VN in P-6m2, no. 187, La diffusing by the vacancy mechanism, occupying the V lattice site, associated with a missing V atom by DFT (r2SCAN) (remark: not checked against measurements; a structure wasn't relaxed in its final electronic state) => solute-vacancy binding energy (positive if they attract) 2.38 eV
amorphous SiO2 with 4.1 OH/nm², band of the Hf-O stretch of OH bonded to Hf (one mode per cell) at the reacting site after the step (O)2Hf(NEtMe)2* + H2O → (O)2Hf(NEtMe)(OH)* + HNEtMe (earlier: Hf(NEtMe)4 binds at O-H and loses NEtMe as HNEtMe, then the grafted group loses NEtMe as HNEtMe to another O-H), computational cell 1.5 nm² in area by DFT (PBEsol) (remark: not checked against measurements; one small patch, and a learned potential made the glass; the product may have lower forms; less sure, as it couples to atoms that were held; rough, from few k-points) => infrared intensity (per cell, summed over both in-plane directions) 10 km/mol
amorphous HfO2 with 6.7 OH per nm², recoil ejection of OH from the surface, outward momentum normal to the surface imparted to the entire OH moiety, attached via 2 O–Hf bonds with its O lying 1.41 Å beneath the topmost atom, 1.19 nm² simulation cell, 0 K by RPBE on r2SCAN geometries (remark: not checked against measurements; a learned potential made the glass) => frozen-atom removal energy (to take neutral OH far away with every atom frozen) 5.86 eV
Al2Pt in Fm-3m, no. 225, additional atom of chlorine, having replaced one Pt by kick-out, that Pt pushed off its site by DFT (r2SCAN) => distance from the Cl defect atom to the nearest Pt site of the perfect lattice 0.61 Å
AlGaSb2 in P-4m2, no. 115, Ca_Ga, ordered phase of the alloy by hybrid DFT (HSE06) => distance from the Ca atom to its nearest neighbour, Sb (charge 0) 2.96 Å, displacement of the Ca atom from the lattice site (charge 0) 0.45 Å
one adsorbed Sb atom on an Al(110) substrate by RPBE (remark: the same calculation in r2SCAN+rVV10 missed its lab check on barriers) => hopping diffusion barrier in the easiest direction 0.630 eV, hopping diffusion barrier in the second easiest direction 0.636 eV, barrier for exchange with a surface atom 0.671 eV
Ni on S's site in free-standing monolayer 1T-SnS2 by r2SCAN+rVV10 + SOC (remark: the same atoms are lower as another defect; such values missed their lab check) => transition level above valence band (0/-1) 2.02 eV, transition level below conduction band (0/-1) -0.07 eV, transition level relative to the vacuum level (0/-1) -5.09 eV
bare hexagonal La2O3(0001), F atom (bonded to 2 La of the surface) of reacted F2 (split into 2 × F (on La)), coverage 0.83 per nm² by r2SCAN on r2SCAN+rVV10 geometries (remark: other products may be lower; a little less sure, as it converged slowly) => Bader charge of F (with the core hole, counting its charge) -0.02 e, adsorbate's gain of Bader electrons with the core hole (which overstates the charge transfer) 0.22
additional Cl atom in a-Ir45Ta55, no ZPVE, mean of per-cell values by DFT (r2SCAN) (remark: not checked against measurements; the glass itself settled at a site, which makes this unsure; a most stable site has a host atom moved to another place, and a lower one may have been missed; a site's energy may be too low, if the glass itself settled; a learned potential made the glass) => solution energy at the most stable site (per atom, from Cl2 gas) 0.73 eV
reaction Al(CH3CH(CH2)CH3)3* → Al(CH3CH(CH2)CH3)2* + CH3CH(CH2)CH3* on Al-terminated RuAl(100) precovered with 1.9 Me-amd per nm², 1.61 nm² cell, Me-amd: N,N'-dimethylacetamidinate by optB88-vdW//rev-vdW-DF2 (remark: the same calculation in rev-vdW-DF2 missed its lab check on clean surfaces' barriers; the barrier may be far too high, as the path may not begin at the reactant's lowest pose; the saddle has no imaginary mode on a rigid slab) => activation barrier from the adsorbed reactant 0.55 eV
Al3Ru2 in I4/mmm, no. 139, P hopping between interstitial positions by r2SCAN+rVV10 on rescaled r2SCAN geometries (remark: not checked against measurements) => migration barrier for diffusion within the (001) plane (without zero-point energy) 1.24 eV, migration barrier for diffusion within the (001) plane (with zero-point energy from r2SCAN) 1.22 eV
rhombohedral AlLaO3, N_O, total magnetization (μB): 1 for q = +4, 0 for q = +3 by hybrid DFT (HSE06) (remark: it has rearranged away from the named sites; such energies were too low in their lab check) => vertical emission energy if radiative (electron capture at charge +4) 3.37 eV, vertical photoionization energy (hole release from charge +4) 2.09 eV
the reaction Mo(C6H6)2* → Mo(C6H6)* + C6H6* on Mo(111) by r2SCAN+rVV10//rev-vdW-DF2 (remark: the same calculation in rev-vdW-DF2 missed its lab check; the path may rise further; only an estimate, as no saddle converged) => activation barrier from the adsorbed reactant 1.56 eV, energy of the transition state relative to the gas-phase reactant -0.17 eV
amorphous In-Zn oxide (In:Zn = 1:5), Zn atom (bonded to 5 O; 3.80 Å from the defect) at interstitial H (charge -1; as H on metal; nearest metals Zn at 1.6 Å, Zn at 1.7 Å, Zn at 2.9 Å, Zn at 3.2 Å and Zn at 3.2 Å) by DFT (r2SCAN) (remark: not checked against measurements; a learned potential made the glass; usually not the lowest form at this charge; includes a lasting rearrangement of the glass; without the cell's charged background, about 0.2 eV higher per unit of positive charge; with the core hole its sign may differ) => initial-state Zn 1s binding-energy shift (relative to its element's mean in the defect-free film) 0.04 eV, initial-state Zn 1s binding-energy shift (relative to the same atom without the defect) 0.02 eV
clean Ta-terminated θ-TaN(0001), ordered monolayer of the phosphonic acid C12H27O3P (R-PO(OH)2 → RPO3H* + ½ H2, R = dodecyl), molecular coverage 4.48 nm⁻², 1 per periodic cell by optB88-vdW on rev-vdW-DF2 geometries (remark: not checked against measurements; noisy by about 0.05 eV) => work function of the uncoated surface 5.26 eV
sapphire (Al2O3), Zn_Al-Y_Al associate, charge 0, spin 1/2, about C1 symmetry, nucleus: O with 3 Al at 1.87 to 1.98 Å, with the most spin by PBEsol on HSE06 geometries => isotropic ¹⁷O hyperfine coupling a -26.7 MHz, axial ¹⁷O hyperfine coupling b (A∥ = a + 2b) -78.2 MHz, quadrupole coupling eQVzz/h of ¹⁷O -7.11 MHz, net spin on the atom (in its Voronoi cell) 0.491 electrons
reaction Zr(N(CH3)2)4(g) + 2 SiH3N(CH3)2(g) → ZrSi2(s) + 6 CH3NCH2(g) + 6 H2(g) by rev-vdW-DF2 (remark: this method missed its lab check, putting depositions too far uphill) => electronic reaction energy 7.08 eV, reaction free energy with each gas at 1 bar (200 °C) 0.39 eV, reaction free energy with each gas at 1 bar (300 °C) -0.77 eV, reaction free energy with each gas at 1 bar (400 °C) -1.94 eV
MgZn7Se8 in F-43m, Sb on Mg's site, an ordered alloy by DFT (r2SCAN) => Bader charge of the Sb atom (defect charge +2) 1.08 e, Bader charge of the Sb atom (defect charge +1) 1.01 e, Bader charge of the Sb atom (defect charge 0) 0.68 e
rutile GeO2 in P4_2/mnm, no. 136, Fe_i by DFT (r2SCAN) (remark: this charge state isn't settled) => Bader charge of the Fe atom (defect charge +4) 1.76 e, Bader charge of the Fe atom (defect charge +2) 1.18 e
reaction NiH(tmeda)Cl* + H* → Ni(tmeda)Cl* + H2* on Al-terminated NiAl(100), tmeda: tetramethylethylenediamine by harmonic transition-state theory on optB88-vdW//rev-vdW-DF2 (remark: the same calculation in rev-vdW-DF2 missed its lab check on barriers; the saddle has no imaginary mode on a rigid slab) => log10 of the forward rate constant in s⁻¹ (200 °C, per site at unit coverages) -4.3, log10 of the forward rate constant in s⁻¹ (300 °C, per site at unit coverages) -1.2, log10 of the forward rate constant in s⁻¹ (400 °C, per site at unit coverages) 1.0, log10 of the backward rate constant in s⁻¹ (300 °C, per site at unit coverages) 4.9
wurtzite AlN, O_N-Hf_Al associate, charge -1, spin 1/2, about Cs symmetry, nucleus: N with 3 Al at 1.86 to 1.89 Å and 1 Hf at 2.09 Å, 2.09 Å from the atom with the most spin, mean of 2 alike by r2SCAN on HSE06 geometries (remark: in a test radical the isotropic part was over 25% off the all-electron value) => isotropic ¹⁴N hyperfine coupling a 3.18 MHz, axial ¹⁴N hyperfine coupling b (A∥ = a + 2b) 1.30 MHz
reaction Al(acac)* → Al* + acac* on Al/Cu-terminated η2-CuAl(001) (axes b < c < a), acac: acetylacetonate by harmonic transition-state theory on optB88-vdW//rev-vdW-DF2 (remark: the same calculation in rev-vdW-DF2 missed its lab check on barriers; DFT didn't follow the whole path) => log10 of the forward rate constant in s⁻¹ (200 °C) 1.0, log10 of the forward rate constant in s⁻¹ (300 °C) 3.4, log10 of the forward rate constant in s⁻¹ (400 °C) 5.1, log10 of the backward rate constant in s⁻¹ (300 °C, per site at unit coverages) 5.9
GaSb in F-43m, no. 216, (111)[11-2] shear with a fixed superimposed hydrostatic pressure of 8 GPa, other stresses relaxed to their hydrostatic values, stress and strain in excess of the hydrostatic preload by DFT (r2SCAN) => true shear stress (at 1.4% shear strain) 0.41 GPa, true shear stress (at 3.5% shear strain) 0.98 GPa, true shear stress (at 7% shear strain) 1.82 GPa, true shear stress (at 10.5% shear strain) 2.49 GPa, true shear stress (at 14% shear strain) 2.95 GPa, true shear stress (at 17.5% shear strain) 3.21 GPa
PbZrO3 in Pbam, Ta on Zr's site by DFT (r2SCAN) (remark: a lower state may be missing; the spin is unsure; this charge state isn't settled) => local moment on the Ta atom (charge -4, in its PAW sphere) 0.11 μB
amorphous In-Ga oxide (In:Ga = 1:2), Ga atom (bonded to 5 O; 3.58 Å from the defect) at interstitial H (charge -1; as H on metal; nearest metals Ga at 1.7 Å, Ga at 1.9 Å, In at 3.3 Å, Ga at 3.4 Å and Ga at 3.4 Å) by DFT (r2SCAN) (remark: not checked against measurements; a learned potential made the glass; usually not the lowest form at this charge; without the cell's charged background, about 0.2 eV higher per unit of positive charge; with the core hole its sign may differ) => initial-state Ga 1s binding-energy shift (relative to its element's mean in the defect-free film) 0.14 eV, initial-state Ga 1s binding-energy shift (relative to the same atom without the defect) 0.01 eV
Pd2Lu7Te2 in Imm2, no. 44, after r2SCAN structural relaxation, unit cell with a < c < b by PBEsol + Boltzmann transport with a constant mean free path (remark: the same calculation in r2SCAN missed its lab check; so anisotropic that a polycrystal's value can lie far from the mean) => apparent carrier density from the size of the mean Hall coefficient at 295 K 2.52 ×10²² cm⁻³, Hall mobility at 295 K per nm of mean free path 0.853 cm²/(V s)
V_SiH_4 complex near the SiO2/Si0.75Ge0.25(110) interface with the Si0.75Ge0.25 strained to Si, depth in Si0.75Ge0.25 = 2.9 Å, relative to interface 1 by hybrid DFT (HSE06) (remark: one site in one model; includes a wider rearrangement of the stack; its rebonding leaves an atom further out short of a bond; not checked against measurements) => binding energy (positive if bound) relative to 4 separate atoms of interstitial H 9.5 Å into the Si0.75Ge0.25 (Fermi level at the VBM of Si0.75Ge0.25) 5.94 eV, binding energy (positive if bound) relative to 4 separate atoms of interstitial H 9.5 Å into the Si0.75Ge0.25 (Fermi level at mid-gap of Si0.75Ge0.25) 7.73 eV
amorphous In-Ga-Zn oxide (In:Ga:Zn = 1:1:4), Zn atom (bonded to 4 O; 3.68 Å from the defect) (the higher in coupling of 2 such) at interstitial H (charge +1; as a hydroxyl; nearest metals Zn at 2.4 Å, Zn at 2.5 Å, Zn at 2.5 Å, Zn at 2.7 Å and In at 3.2 Å) by LAK on r2SCAN geometries (remark: such values missed their lab check; a learned potential made the glass) => quadrupole coupling C_Q of ⁶⁷Zn 15.1 MHz
h-BN-like ZnO with 8.33% La and 4.17% compensating vacancies on the cation sublattice, constrained to be planar, fully relaxed Zn42La4O48 supercell, one special quasi-random structure by r2SCAN+rVV10 => mean Bader charge of Zn 1.30 e, mean Bader charge of La 2.07 e, mean Bader charge of O -1.31 e
Al(CH3)2Cl* dissociation to Al(CH3)2* and Cl* on the Al/Ir-terminated IrAl(110) surface at a preadsorbed CH3 coverage of 7.8 nm⁻², slab area 1.02 × 10⁻¹⁴ cm² per cell by rev-vdW-DF2 (remark: this method missed its lab check on clean surfaces' barriers; the surface itself rearranges; the layer rearranges into a higher form than its reference, and a lower one may exist; it binds differently on the clean surface; the clean surface's value is doubtful) => energy of the transition state less that on the clean surface, both relative to the gas 3.25 eV
gas-phase dissociative ionization e⁻ + S(NHMe)(NEtMe) → S(NEtMe)⁺ + NHMe + 2 e⁻ by r2SCAN-D4//ωB97X-D3(BJ) (remark: not checked against measurements) => thermochemical threshold energy at 0 K 9.61 eV
reaction SiH3N(CH3)2* → SiH2N(CH3)2* + H* on Ni-terminated δ-Ni2Si(100) (axes b < a < c) precovered with 3.8 N(CH3)2 per nm², slab area 1.05 × 10⁻¹⁴ cm² per cell by harmonic transition-state theory on RPBE//rev-vdW-DF2 (remark: the surface itself rearranges; the layer rearranges into a higher form than its reference, and a lower one may exist; may be too fast, as any rise to the separated fragments isn't counted) => log10 of the reaction probability per collision from the gas (300 °C, if the layer doesn't block it) -9.3